Calculated properties

| formula | symmetry | method | result |
|---|---|---|---|
| FeCu4SeS3 | Cm | r²SCAN | mean separation ⟨d⟩ between sulfur and its 5 closest neighbors 2.295 Å; mean separation ⟨d⟩ between selenium and its 5 closest neighbors 2.421 Å |
| SrYAuS3 | P21/m | HSE | mean separation ⟨d⟩ between sulfur and its 5 closest neighbors 2.835 Å |